Relaxed structures from a DFT study of Hf at the coincidence interface of Mo(110) with N-terminated TiN(111)

They can include metastable forms and reference structures, such as a clean host or a free molecule. Learned potentials proposed many of the starting structures, and made any amorphous part.

A periodic cell (HfMo82N52Ti39), relaxed in r2SCAN with the first 40 atoms held:
174
Lattice="7.2762 2.5725 0 -1.819 12.8626 0 -0.2757 -3.5504 21.373" pbc="T T T"
Ti 0.015 -1.74 17.378
Ti 2.944 -1.738 17.407
Ti 1.447 0.794 17.412
Ti 4.363 0.821 17.388
Ti 2.827 3.326 17.446
Ti 5.783 3.336 17.439
Ti 4.052 11.103 17.44
Ti -0.108 3.313 17.484
Ti 4.223 5.902 17.507
Ti -0.28 8.522 17.497
Ti 1.272 5.947 17.57
Ti 2.655 8.497 17.606
Ti 5.615 8.504 17.551
N -0.018 -0.075 18.58
N 2.939 -0.001 18.638
N 1.364 2.379 18.619
N 4.292 2.438 18.578
N 1.493 -2.5 18.743
N 5.896 0.07 18.739
N 2.763 4.922 18.721
N 5.657 4.893 18.734
N -0.099 4.889 18.769
N 4.308 7.502 18.804
N 2.532 10.395 18.79
N 5.403 10.395 18.83
N 1.118 7.726 18.938
Mo 1.327 3.854 20.045
Mo 0.167 -1.526 20.117
Mo 2.932 -1.48 20.129
Mo 4.039 3.883 20.07
Mo 5.771 6.43 20.092
Mo 2.882 6.502 20.074
Mo -0.609 1.146 20.228
Mo 2.06 1.147 20.243
Mo 4.737 1.131 20.185
Mo -0.511 8.806 20.2
Mo 3.935 11.397 20.162
Mo 0.17 6.25 20.304
Mo 4.79 8.903 20.287
Mo 2.164 9.014 20.381
Mo 1.473 3.442 1.002
Mo 4.188 3.445 1.032
Mo 6.912 3.443 1.042
Mo 6.007 6.037 0.967
Mo 0.54 6.06 1.001
Mo 3.26 6.057 0.963
Mo 2.379 8.622 1.016
Mo 5.089 8.638 1.008
Mo 2.348 0.888 1.076
Mo -0.369 8.593 1.097
Mo -1.279 11.187 1.115
Mo 1.454 11.165 1.12
Mo 4.187 11.161 1.104
Mo 3.276 13.772 1.143
Mo -0.348 4.752 3.245
Mo 2.366 4.757 3.245
Mo 0.524 2.183 3.273
Mo 3.245 2.187 3.282
Mo 5.984 2.182 3.294
Mo 5.079 4.756 3.256
Mo 1.486 7.313 3.271
Mo 4.209 7.321 3.252
Mo 0.553 9.88 3.311
Mo 3.288 9.878 3.293
Mo 6.023 9.882 3.29
Mo -0.381 12.463 3.301
Mo 2.354 12.461 3.32
Mo 5.094 12.456 3.326
Mo 2.358 0.882 5.509
Mo 1.46 3.474 5.478
Mo 4.184 3.478 5.467
Mo 6.907 3.473 5.483
Mo 0.563 6.033 5.491
Mo 3.292 6.037 5.495
Mo 6.013 6.042 5.49
Mo -0.348 8.586 5.505
Mo 2.381 8.599 5.499
Mo 5.11 8.601 5.492
Mo -1.281 11.163 5.494
Mo 1.452 11.156 5.511
Mo 4.187 11.167 5.52
Mo 3.256 13.745 5.492
Mo 1.393 -0.429 7.698
Mo 5.953 2.149 7.679
Mo 0.578 2.215 7.716
Mo 3.275 2.179 7.694
Mo -0.283 4.79 7.71
Mo 2.448 4.798 7.71
Mo 5.16 4.787 7.731
Mo 1.522 7.325 7.737
Mo 4.257 7.349 7.723
Mo 2.293 12.419 7.746
Mo 5.031 12.382 7.682
Mo -1.221 7.298 7.756
Mo 0.527 9.855 7.756
Mo 3.283 9.855 7.758
Mo 1.628 0.827 10.041
Mo 4.489 0.788 10.046
Mo -0.218 8.421 10.026
Mo 2.674 8.443 10.044
Mo 5.562 8.435 10.044
Mo 4.151 10.998 10.03
Hf -1.633 11.091 10.014
Mo 1.348 11.068 10.006
Mo -0.164 3.322 10.068
Mo 2.815 3.3 10.059
Mo 5.808 3.353 10.078
Mo 1.212 5.873 10.053
Mo 4.162 5.884 10.064
N 3.015 -0.072 11.304
N 0.07 -0.032 11.298
N 1.347 2.558 11.332
N 4.332 2.553 11.308
N 2.718 5.076 11.344
N 5.666 5.109 11.344
N -0.201 10.2 11.33
N 2.7 10.162 11.347
N 5.599 10.162 11.337
N 4.137 12.776 11.316
N -0.224 5.067 11.354
N 1.232 7.598 11.35
N 4.137 7.615 11.356
Ti -0.069 1.649 12.527
Ti 2.883 1.681 12.536
Ti 5.832 1.658 12.53
Ti 2.647 11.932 12.517
Ti 1.518 -0.916 12.561
Ti 1.307 4.236 12.601
Ti 4.252 4.25 12.584
Ti -0.203 6.77 12.62
Ti 2.721 6.785 12.618
Ti 5.652 6.787 12.617
Ti -1.712 9.334 12.562
Ti 4.146 9.336 12.615
Ti 1.203 9.353 12.57
N 0.057 -1.795 13.739
N 1.446 0.794 13.731
N 4.387 0.782 13.723
N 5.774 3.362 13.736
N -0.126 3.365 13.789
N 2.82 3.363 13.764
N 1.269 5.933 13.818
N 4.203 5.936 13.81
N -0.238 8.486 13.797
N 2.688 8.486 13.818
N 5.614 8.495 13.821
N 1.177 11.055 13.76
N 4.101 11.056 13.778
Ti 0.001 -0.073 14.982
Ti 2.946 -0.089 14.983
Ti 5.875 -0.091 14.999
Ti 1.375 2.48 14.984
Ti 4.331 2.496 14.984
Ti 2.757 5.055 15.036
Ti 5.706 5.054 15.005
Ti -0.292 10.196 15.029
Ti -0.179 5.064 15.08
Ti 1.238 7.627 15.095
Ti 4.168 7.625 15.098
Ti 2.647 10.194 15.05
Ti 5.587 10.202 15.073
N 1.482 -0.925 16.185
N 4.417 -0.926 16.215
N -0.069 1.633 16.211
N 2.877 1.64 16.182
N 5.818 1.646 16.176
N 4.266 4.203 16.24
N 1.316 4.205 16.284
N -0.211 6.775 16.344
N 2.72 6.773 16.344
N 5.662 6.77 16.311
N 1.2 9.348 16.302
N 4.122 9.342 16.336
N -1.745 9.355 16.252

A periodic cell (HfMo82N52Ti39), relaxed in r2SCAN with the first 40 atoms held:
174
Lattice="7.2762 2.5725 0 -1.819 12.8626 0 -0.2757 -3.5504 21.373" pbc="T T T"
Ti 0.015 -1.74 17.378
Ti 2.944 -1.738 17.407
Ti 1.447 0.794 17.412
Ti 4.363 0.821 17.388
Ti 2.827 3.326 17.446
Ti 5.783 3.336 17.439
Ti 4.052 11.103 17.44
Ti -0.108 3.313 17.484
Ti 4.223 5.902 17.507
Ti -0.28 8.522 17.497
Ti 1.272 5.947 17.57
Ti 2.655 8.497 17.606
Ti 5.615 8.504 17.551
N -0.018 -0.075 18.58
N 2.939 -0.001 18.638
N 1.364 2.379 18.619
N 4.292 2.438 18.578
N 1.493 -2.5 18.743
N 5.896 0.07 18.739
N 2.763 4.922 18.721
N 5.657 4.893 18.734
N -0.099 4.889 18.769
N 4.308 7.502 18.804
N 2.532 10.395 18.79
N 5.403 10.395 18.83
N 1.118 7.726 18.938
Mo 1.327 3.854 20.045
Mo 0.167 -1.526 20.117
Mo 2.932 -1.48 20.129
Mo 4.039 3.883 20.07
Mo 5.771 6.43 20.092
Mo 2.882 6.502 20.074
Mo -0.609 1.146 20.228
Mo 2.06 1.147 20.243
Mo 4.737 1.131 20.185
Mo -0.511 8.806 20.2
Mo 3.935 11.397 20.162
Mo 0.17 6.25 20.304
Mo 4.79 8.903 20.287
Mo 2.164 9.014 20.381
Mo 1.468 3.442 1.003
Mo 4.182 3.446 1.029
Mo 6.905 3.443 1.044
Mo 6 6.037 0.963
Mo 0.532 6.059 1
Mo 3.254 6.058 0.966
Mo 2.373 8.619 1.013
Mo 5.082 8.64 1.012
Mo 2.342 0.888 1.075
Mo -0.375 8.595 1.099
Mo -1.287 11.186 1.112
Mo 1.449 11.167 1.122
Mo 4.181 11.16 1.105
Mo 3.27 13.775 1.143
Mo -0.361 4.752 3.245
Mo 2.355 4.757 3.243
Mo 0.508 2.187 3.265
Mo 3.233 2.181 3.284
Mo 5.972 2.181 3.294
Mo 5.069 4.753 3.262
Mo 1.474 7.316 3.275
Mo 4.197 7.321 3.251
Mo 0.538 9.874 3.307
Mo 3.278 9.882 3.302
Mo 6.014 9.877 3.286
Mo -0.391 12.462 3.304
Mo 2.343 12.46 3.316
Mo 5.081 12.456 3.325
Mo 2.33 0.888 5.484
Mo 1.442 3.475 5.472
Mo 4.165 3.479 5.468
Mo 6.893 3.461 5.497
Mo 0.549 6.033 5.49
Mo 3.272 6.039 5.495
Mo 5.998 6.04 5.489
Mo -0.371 8.597 5.515
Mo 2.364 8.595 5.501
Mo 5.095 8.602 5.496
Mo -1.297 11.157 5.51
Mo 1.435 11.162 5.514
Mo 4.176 11.153 5.504
Mo 3.251 13.739 5.493
Mo 1.365 -0.439 7.728
Mo 5.92 2.144 7.685
Mo 0.557 2.2 7.718
Mo 3.226 2.164 7.674
Mo -0.297 4.793 7.71
Mo 2.424 4.795 7.714
Mo 5.137 4.8 7.716
Mo 1.5 7.334 7.738
Mo 4.244 7.348 7.725
Mo 2.271 12.367 7.656
Mo -1.242 7.305 7.754
Mo 0.502 9.845 7.764
Mo 3.281 9.854 7.762
Mo 5.021 12.424 7.758
Hf 4.545 0.81 10.008
Mo 5.914 3.394 10.046
Mo 2.669 8.442 10.042
Mo 5.569 8.44 10.047
Mo -0.212 8.454 10.043
Mo 1.263 11.01 10.028
Mo 4.176 11.003 10.019
Mo -1.539 11.088 10.002
Mo 1.538 0.777 10.063
Mo -0.159 3.309 10.066
Mo 2.812 3.351 10.061
Mo 1.223 5.877 10.058
Mo 4.162 5.891 10.071
N 0.058 -0.051 11.304
N 3.032 -0.069 11.305
N 4.375 2.549 11.299
N 1.36 2.553 11.32
N -0.205 10.176 11.339
N 2.7 10.171 11.329
N 5.607 10.168 11.342
N 4.162 12.791 11.31
N -0.216 5.062 11.353
N 2.724 5.091 11.356
N 5.668 5.122 11.35
N 1.232 7.603 11.352
N 4.137 7.624 11.357
Ti 1.536 -0.914 12.502
Ti 2.893 1.672 12.531
Ti 4.266 4.214 12.548
Ti -1.722 9.352 12.546
Ti 2.639 11.913 12.542
Ti -0.061 1.683 12.56
Ti 5.862 1.664 12.563
Ti 1.315 4.238 12.598
Ti -0.201 6.776 12.618
Ti 2.729 6.78 12.624
Ti 5.651 6.794 12.62
Ti 1.225 9.334 12.602
Ti 4.152 9.34 12.611
N 0.067 -1.801 13.741
N 1.452 0.784 13.722
N 4.398 0.784 13.727
N 5.776 3.369 13.743
N -0.12 3.367 13.79
N 2.829 3.363 13.759
N 1.271 5.933 13.819
N 4.209 5.934 13.808
N -0.232 8.483 13.802
N 2.69 8.486 13.819
N 5.617 8.497 13.823
N 1.174 11.061 13.758
N 4.112 11.059 13.777
Ti 0.005 -0.079 14.977
Ti 2.949 -0.085 14.982
Ti 5.873 -0.093 15.006
Ti 1.381 2.482 14.985
Ti 4.335 2.499 14.986
Ti 2.763 5.054 15.034
Ti 5.71 5.052 15.004
Ti -0.289 10.2 15.02
Ti 2.653 10.198 15.049
Ti -0.174 5.054 15.073
Ti 1.245 7.623 15.107
Ti 4.163 7.642 15.103
Ti 5.59 10.203 15.068
N 1.484 -0.924 16.184
N 4.416 -0.926 16.218
N -0.066 1.633 16.209
N 2.88 1.64 16.182
N 5.822 1.646 16.177
N 4.268 4.204 16.241
N 1.318 4.205 16.284
N -0.21 6.772 16.341
N 2.724 6.772 16.346
N 5.66 6.77 16.308
N 1.202 9.349 16.301
N 4.124 9.346 16.341
N -1.741 9.357 16.25

A periodic cell (HfMo82N52Ti39), relaxed in r2SCAN with the first 40 atoms held:
174
Lattice="7.2762 2.5725 0 -1.819 12.8626 0 -0.2757 -3.5504 21.373" pbc="T T T"
Ti 0.015 -1.74 17.378
Ti 2.944 -1.738 17.407
Ti 1.447 0.794 17.412
Ti 4.363 0.821 17.388
Ti 2.827 3.326 17.446
Ti 5.783 3.336 17.439
Ti 4.052 11.103 17.44
Ti -0.108 3.313 17.484
Ti 4.223 5.902 17.507
Ti -0.28 8.522 17.497
Ti 1.272 5.947 17.57
Ti 2.655 8.497 17.606
Ti 5.615 8.504 17.551
N -0.018 -0.075 18.58
N 2.939 -0.001 18.638
N 1.364 2.379 18.619
N 4.292 2.438 18.578
N 1.493 -2.5 18.743
N 5.896 0.07 18.739
N 2.763 4.922 18.721
N 5.657 4.893 18.734
N -0.099 4.889 18.769
N 4.308 7.502 18.804
N 2.532 10.395 18.79
N 5.403 10.395 18.83
N 1.118 7.726 18.938
Mo 1.327 3.854 20.045
Mo 0.167 -1.526 20.117
Mo 2.932 -1.48 20.129
Mo 4.039 3.883 20.07
Mo 5.771 6.43 20.092
Mo 2.882 6.502 20.074
Mo -0.609 1.146 20.228
Mo 2.06 1.147 20.243
Mo 4.737 1.131 20.185
Mo -0.511 8.806 20.2
Mo 3.935 11.397 20.162
Mo 0.17 6.25 20.304
Mo 4.79 8.903 20.287
Mo 2.164 9.014 20.381
Mo 1.459 3.441 1.001
Mo 4.172 3.445 1.031
Mo 6.895 3.441 1.043
Mo 5.991 6.037 0.964
Mo 0.524 6.059 1.001
Mo 3.244 6.056 0.964
Mo 2.362 8.62 1.016
Mo 5.071 8.639 1.01
Mo 2.333 0.89 1.074
Mo -0.385 8.591 1.096
Mo -1.296 11.185 1.113
Mo 1.44 11.165 1.123
Mo 4.171 11.16 1.107
Mo 3.258 13.773 1.141
Mo -0.38 4.75 3.242
Mo 2.338 4.752 3.248
Mo 0.489 2.18 3.265
Mo 3.215 2.178 3.285
Mo 5.954 2.177 3.297
Mo 5.045 4.753 3.256
Mo 1.455 7.313 3.273
Mo 4.178 7.32 3.251
Mo 0.523 9.877 3.315
Mo 3.262 9.875 3.3
Mo 5.995 9.878 3.29
Mo 5.057 12.447 3.321
Mo -0.411 12.457 3.3
Mo 2.323 12.458 3.316
Mo 2.318 0.88 5.487
Mo 1.413 3.473 5.468
Mo 4.141 3.463 5.482
Mo 6.855 3.462 5.475
Mo 0.518 6.031 5.49
Mo 3.248 6.032 5.494
Mo 5.968 6.039 5.48
Mo -0.396 8.59 5.514
Mo 2.339 8.593 5.504
Mo 5.07 8.598 5.493
Mo 1.416 11.148 5.502
Mo -1.324 11.157 5.505
Mo 4.141 11.161 5.518
Mo 3.222 13.728 5.51
Mo 1.33 -0.508 7.628
Mo 3.173 2.144 7.683
Mo 5.904 2.144 7.71
Mo 0.492 2.191 7.686
Mo -0.337 4.792 7.708
Mo 2.389 4.8 7.704
Mo 5.089 4.777 7.726
Mo 1.478 7.328 7.739
Mo 4.216 7.348 7.725
Mo -1.274 7.311 7.753
Mo 0.493 9.84 7.765
Mo 3.252 9.86 7.762
Mo 2.238 12.42 7.756
Mo 4.99 12.409 7.765
Hf 1.605 0.804 10.008
Mo 4.641 0.81 10.024
Mo 2.922 3.384 10.042
Mo -0.214 8.446 10.039
Mo 2.669 8.441 10.045
Mo -1.633 11.009 10.026
Mo 1.293 11.012 10.011
Mo 4.183 11.032 10.039
Mo 5.843 3.327 10.066
Mo -0.154 3.353 10.059
Mo 1.226 5.881 10.066
Mo 4.173 5.878 10.069
Mo 5.578 8.441 10.052
N 0.09 -0.057 11.3
N 3.054 -0.059 11.301
N 1.411 2.545 11.312
N 4.366 2.539 11.313
N 5.687 5.11 11.331
N -0.198 10.185 11.319
N 2.706 10.171 11.333
N 5.609 10.167 11.344
N 4.161 12.756 11.328
N -0.208 5.075 11.363
N 2.728 5.107 11.362
N 1.23 7.609 11.356
N 4.142 7.619 11.356
Ti 1.529 -0.936 12.537
Ti -0.045 1.67 12.543
Ti 5.876 1.666 12.497
Ti 2.636 11.93 12.521
Ti 2.921 1.676 12.571
Ti 1.33 4.207 12.566
Ti 4.274 4.248 12.582
Ti -0.192 6.768 12.627
Ti 2.729 6.788 12.628
Ti 5.663 6.791 12.612
Ti -1.698 9.33 12.577
Ti 1.233 9.337 12.601
Ti 4.154 9.344 12.609
N 0.066 -1.798 13.737
N 1.463 0.783 13.727
N 4.409 0.777 13.727
N 5.787 3.358 13.732
N -0.111 3.364 13.782
N 2.832 3.37 13.765
N 1.278 5.93 13.817
N 4.217 5.936 13.808
N -0.229 8.482 13.804
N 2.694 8.487 13.821
N 5.62 8.496 13.823
N 1.189 11.063 13.757
N 4.12 11.053 13.784
Ti 0.01 -0.076 14.977
Ti 2.949 -0.089 14.991
Ti 5.877 -0.09 14.995
Ti 1.386 2.483 14.985
Ti 4.341 2.493 14.982
Ti 2.77 5.05 15.032
Ti 5.717 5.054 15.006
Ti -0.281 10.2 15.023
Ti 2.657 10.197 15.046
Ti -0.168 5.053 15.071
Ti 1.24 7.634 15.109
Ti 4.169 7.631 15.094
Ti 5.599 10.197 15.082
N 1.483 -0.926 16.187
N 4.421 -0.925 16.216
N -0.063 1.632 16.209
N 2.884 1.64 16.183
N 5.825 1.647 16.175
N 4.272 4.204 16.239
N -1.739 9.357 16.25
N 1.321 4.205 16.284
N -0.205 6.769 16.344
N 2.724 6.771 16.343
N 5.663 6.769 16.308
N 4.125 9.343 16.338
N 1.205 9.351 16.306

A periodic cell (HfMo82N52Ti39), relaxed in r2SCAN with the first 40 atoms held:
174
Lattice="7.2762 2.5725 0 -1.819 12.8626 0 -0.2757 -3.5504 21.373" pbc="T T T"
Ti 0.015 -1.74 17.378
Ti 2.944 -1.738 17.407
Ti 1.447 0.794 17.412
Ti 4.363 0.821 17.388
Ti 2.827 3.326 17.446
Ti 5.783 3.336 17.439
Ti 4.052 11.103 17.44
Ti -0.108 3.313 17.484
Ti 4.223 5.902 17.507
Ti -0.28 8.522 17.497
Ti 1.272 5.947 17.57
Ti 2.655 8.497 17.606
Ti 5.615 8.504 17.551
N -0.018 -0.075 18.58
N 2.939 -0.001 18.638
N 1.364 2.379 18.619
N 4.292 2.438 18.578
N 1.493 -2.5 18.743
N 5.896 0.07 18.739
N 2.763 4.922 18.721
N 5.657 4.893 18.734
N -0.099 4.889 18.769
N 4.308 7.502 18.804
N 2.532 10.395 18.79
N 5.403 10.395 18.83
N 1.118 7.726 18.938
Mo 1.327 3.854 20.045
Mo 0.167 -1.526 20.117
Mo 2.932 -1.48 20.129
Mo 4.039 3.883 20.07
Mo 5.771 6.43 20.092
Mo 2.882 6.502 20.074
Mo -0.609 1.146 20.228
Mo 2.06 1.147 20.243
Mo 4.737 1.131 20.185
Mo -0.511 8.806 20.2
Mo 3.935 11.397 20.162
Mo 0.17 6.25 20.304
Mo 4.79 8.903 20.287
Mo 2.164 9.014 20.381
Mo 1.477 3.442 1.005
Mo 4.189 3.446 1.029
Mo 6.914 3.441 1.044
Mo 6.008 6.036 0.964
Mo 0.541 6.057 0.998
Mo 3.263 6.058 0.965
Mo 2.38 8.62 1.015
Mo 5.091 8.64 1.011
Mo 2.35 0.889 1.074
Mo -0.367 8.594 1.096
Mo -1.277 11.185 1.114
Mo 1.457 11.166 1.123
Mo 4.188 11.16 1.103
Mo 3.278 13.772 1.143
Mo -0.343 4.752 3.244
Mo 2.372 4.755 3.244
Mo 0.526 2.186 3.267
Mo 3.252 2.182 3.29
Mo 5.989 2.187 3.289
Mo 5.082 4.755 3.258
Mo 1.488 7.317 3.275
Mo 4.213 7.319 3.251
Mo 0.559 9.88 3.313
Mo 3.294 9.882 3.297
Mo 6.027 9.877 3.281
Mo -0.376 12.463 3.301
Mo 2.357 12.462 3.318
Mo 5.097 12.456 3.33
Mo 2.359 0.894 5.497
Mo 1.465 3.474 5.479
Mo 4.193 3.474 5.472
Mo 6.915 3.47 5.48
Mo 0.571 6.033 5.49
Mo 3.298 6.037 5.494
Mo 6.024 6.039 5.491
Mo -0.344 8.6 5.523
Mo 2.392 8.589 5.494
Mo 5.12 8.605 5.488
Mo -1.284 11.17 5.494
Mo 1.455 11.161 5.5
Mo 4.196 11.157 5.511
Mo 3.27 13.733 5.514
Mo 1.4 -0.437 7.702
Mo 0.591 2.2 7.733
Mo 3.269 2.184 7.694
Mo 5.982 2.162 7.688
Mo -0.276 4.791 7.708
Mo 2.454 4.793 7.709
Mo 5.171 4.796 7.724
Mo -1.228 7.299 7.75
Mo 1.536 7.316 7.743
Mo 4.269 7.343 7.72
Mo 0.519 9.824 7.699
Mo 3.301 9.864 7.748
Mo 2.319 12.436 7.709
Mo 5.045 12.421 7.758
Mo 4.604 0.838 10.023
Mo -0.239 8.414 10.034
Mo 2.67 8.412 10.032
Mo 5.571 8.437 10.046
Mo 4.225 11.048 10.018
Mo -1.674 11.075 10.025
Hf 1.268 11.079 10.026
Mo 1.535 0.792 10.084
Mo -0.167 3.319 10.061
Mo 2.81 3.314 10.066
Mo 5.819 3.299 10.057
Mo 1.203 5.865 10.052
Mo 4.151 5.88 10.061
N 0.038 -0.031 11.299
N 3.036 -0.046 11.305
N 1.343 2.554 11.328
N 4.326 2.558 11.314
N 2.712 5.08 11.347
N 5.665 5.09 11.332
N 1.223 7.591 11.346
N -0.227 10.188 11.335
N 2.705 10.181 11.346
N 4.135 12.773 11.311
N -0.223 5.058 11.356
N 4.142 7.608 11.354
N 5.605 10.156 11.355
Ti 1.494 -0.919 12.537
Ti 2.879 1.651 12.503
Ti 5.833 1.664 12.522
Ti -1.701 9.349 12.547
Ti -0.079 1.687 12.566
Ti 1.311 4.232 12.601
Ti 4.249 4.246 12.585
Ti -0.206 6.767 12.627
Ti 2.719 6.779 12.618
Ti 5.646 6.79 12.611
Ti 1.218 9.338 12.584
Ti 4.128 9.355 12.584
Ti 2.63 11.93 12.568
N 0.05 -1.797 13.736
N 1.447 0.788 13.723
N 4.387 0.794 13.728
N 5.768 3.36 13.74
N -0.13 3.366 13.792
N 2.818 3.363 13.763
N 1.268 5.931 13.819
N 4.203 5.935 13.808
N -0.245 8.484 13.799
N 2.684 8.488 13.813
N 5.612 8.495 13.822
N 1.169 11.061 13.761
N 4.104 11.05 13.781
Ti 0 -0.077 14.979
Ti 2.944 -0.082 14.988
Ti 5.875 -0.093 15
Ti 1.374 2.481 14.984
Ti 4.329 2.495 14.983
Ti 2.756 5.064 15.042
Ti 5.701 5.056 15.008
Ti -0.288 10.198 15.023
Ti -0.172 5.045 15.075
Ti 1.233 7.626 15.1
Ti 4.163 7.63 15.088
Ti 2.646 10.192 15.058
Ti 5.582 10.2 15.075
N 1.48 -0.924 16.185
N 4.417 -0.926 16.215
N -0.07 1.632 16.211
N 2.877 1.641 16.184
N 5.817 1.646 16.175
N 4.264 4.203 16.24
N -1.742 9.356 16.25
N 1.319 4.205 16.287
N -0.213 6.77 16.34
N 2.72 6.776 16.346
N 5.658 6.771 16.309
N 1.199 9.346 16.304
N 4.121 9.341 16.338

A periodic cell (HfMo82N52Ti39), relaxed in r2SCAN with the first 40 atoms held:
174
Lattice="7.2762 2.5725 0 -1.819 12.8626 0 -0.2757 -3.5504 21.373" pbc="T T T"
Ti 0.015 -1.74 17.378
Ti 2.944 -1.738 17.407
Ti 1.447 0.794 17.412
Ti 4.363 0.821 17.388
Ti 2.827 3.326 17.446
Ti 5.783 3.336 17.439
Ti 4.052 11.103 17.44
Ti -0.108 3.313 17.484
Ti 4.223 5.902 17.507
Ti -0.28 8.522 17.497
Ti 1.272 5.947 17.57
Ti 2.655 8.497 17.606
Ti 5.615 8.504 17.551
N -0.018 -0.075 18.58
N 2.939 -0.001 18.638
N 1.364 2.379 18.619
N 4.292 2.438 18.578
N 1.493 -2.5 18.743
N 5.896 0.07 18.739
N 2.763 4.922 18.721
N 5.657 4.893 18.734
N -0.099 4.889 18.769
N 4.308 7.502 18.804
N 2.532 10.395 18.79
N 5.403 10.395 18.83
N 1.118 7.726 18.938
Mo 1.327 3.854 20.045
Mo 0.167 -1.526 20.117
Mo 2.932 -1.48 20.129
Mo 4.039 3.883 20.07
Mo 5.771 6.43 20.092
Mo 2.882 6.502 20.074
Mo -0.609 1.146 20.228
Mo 2.06 1.147 20.243
Mo 4.737 1.131 20.185
Mo -0.511 8.806 20.2
Mo 3.935 11.397 20.162
Mo 0.17 6.25 20.304
Mo 4.79 8.903 20.287
Mo 2.164 9.014 20.381
Mo 1.459 3.442 1.002
Mo 4.172 3.446 1.03
Mo 6.897 3.446 1.042
Mo 5.99 6.038 0.963
Mo 0.523 6.06 1
Mo 3.244 6.059 0.964
Mo 2.361 8.622 1.015
Mo 5.071 8.642 1.01
Mo 2.332 0.89 1.072
Mo -0.386 8.596 1.099
Mo -1.295 11.186 1.115
Mo 1.44 11.169 1.124
Mo 4.17 11.16 1.103
Mo 3.26 13.774 1.142
Mo -0.378 4.752 3.245
Mo 2.333 4.756 3.242
Mo 4.176 7.323 3.248
Mo 0.491 2.183 3.268
Mo 3.216 2.18 3.286
Mo 5.953 2.179 3.291
Mo 5.046 4.754 3.255
Mo 1.455 7.318 3.273
Mo 0.525 9.876 3.315
Mo 3.26 9.882 3.303
Mo 5.994 9.881 3.288
Mo -0.412 12.462 3.3
Mo 2.317 12.455 3.312
Mo 5.062 12.456 3.329
Mo 2.31 0.877 5.507
Mo 1.416 3.468 5.481
Mo 4.129 3.473 5.457
Mo 6.872 3.463 5.479
Mo 0.519 6.032 5.49
Mo 3.242 6.038 5.486
Mo 5.967 6.043 5.476
Mo -0.398 8.595 5.518
Mo 2.337 8.597 5.503
Mo 5.064 8.605 5.492
Mo -1.317 11.154 5.495
Mo 1.4 11.162 5.518
Mo 4.141 11.161 5.513
Mo 3.219 13.733 5.498
Mo 5.883 2.073 7.6
Mo 1.311 -0.435 7.746
Mo 0.481 2.174 7.711
Mo 3.211 2.161 7.705
Mo -0.341 4.804 7.697
Mo 2.373 4.788 7.716
Mo 5.075 4.797 7.681
Mo 1.477 7.335 7.74
Mo 4.206 7.357 7.719
Mo -1.271 7.312 7.754
Mo 0.486 9.854 7.767
Mo 3.244 9.869 7.763
Mo 2.239 12.405 7.752
Mo 5.003 12.408 7.76
Mo 4.541 0.713 10.035
Mo -0.075 3.373 10.049
Hf 5.9 3.368 10.019
Mo -0.217 8.449 10.041
Mo 2.678 8.445 10.047
Mo -1.588 11.024 10.007
Mo 4.185 11.031 10.033
Mo 1.305 11.052 10.035
Mo 1.67 0.793 10.067
Mo 2.84 3.31 10.054
Mo 1.233 5.875 10.061
Mo 4.164 5.924 10.059
Mo 5.581 8.448 10.055
N 0.098 -0.051 11.302
N 3.055 -0.09 11.326
N 1.388 2.547 11.331
N 4.39 2.525 11.305
N 2.738 5.088 11.341
N 5.719 5.107 11.335
N -0.189 10.185 11.325
N 2.712 10.172 11.335
N 5.608 10.176 11.347
N 4.174 12.776 11.301
N -0.206 5.089 11.368
N 1.234 7.607 11.353
N 4.15 7.634 11.364
Ti 1.527 -0.916 12.508
Ti 5.869 1.646 12.54
Ti 2.928 1.682 12.512
Ti -0.028 1.674 12.585
Ti 1.331 4.24 12.601
Ti 4.284 4.234 12.557
Ti -0.195 6.777 12.629
Ti 2.736 6.782 12.615
Ti 5.669 6.766 12.586
Ti -1.692 9.336 12.575
Ti 1.234 9.341 12.599
Ti 4.161 9.337 12.618
Ti 2.658 11.912 12.55
N 0.081 -1.795 13.738
N 1.47 0.778 13.729
N 4.407 0.782 13.726
N 5.791 3.357 13.74
N -0.111 3.371 13.789
N 2.839 3.36 13.756
N 1.284 5.933 13.818
N 4.221 5.932 13.801
N -0.226 8.484 13.806
N 2.697 8.485 13.82
N 5.625 8.494 13.821
N 1.195 11.057 13.764
N 4.12 11.054 13.784
Ti 0.01 -0.081 14.986
Ti 2.953 -0.086 14.978
Ti 5.883 -0.09 15
Ti 1.388 2.478 14.985
Ti 4.344 2.497 14.983
Ti 2.773 5.054 15.034
Ti 5.72 5.054 15.005
Ti -0.279 10.199 15.022
Ti -0.164 5.051 15.071
Ti 1.244 7.626 15.1
Ti 4.173 7.633 15.093
Ti 2.665 10.191 15.062
Ti 5.593 10.207 15.08
N 1.488 -0.924 16.186
N 4.422 -0.925 16.216
N -0.061 1.632 16.21
N 2.886 1.64 16.182
N 5.823 1.645 16.178
N 4.273 4.203 16.238
N 1.324 4.206 16.283
N -0.207 6.77 16.342
N 2.726 6.772 16.343
N 5.664 6.769 16.308
N 1.206 9.348 16.303
N 4.131 9.341 16.341
N -1.737 9.36 16.254
